DFT-r2SCAN run on Au4Ti3N2(0001) slab in P-3m1, No. 164 finished: work function φ = 4.88 eV
DFT-r2SCAN run on Ga2ZnNi3(0001) slab in P6/mmm, No. 191, another cut, no spin finished: work function φ = 4.32 eV
DFT-r2SCAN run on Sn5PbPd3(103) slab in P4/nmm, No. 129 finished: work function φ = 4.22 eV
DFT-PBEsol run on GaCo3Zr2(10-12) slab in P63/mmc, No. 194, no spin finished: work function φ = 3.62 eV